Simulation summary

- monoclinic Al3As3GaP in Pm, #6: mBJ computed band gap 2.05 eV
- trigonal HgMgS2 in P3m1, #156, +0.75% [1-100] uniaxial strain: HSE06 computed band gap 1.49 eV